r²SCAN gives Sc4TiN5 [C2/m] a formation energy of -2.14 eV atom⁻¹.
HSE06 gives ZnAg2GeTe4 [I-4] a formation energy of -0.28 eV atom⁻¹.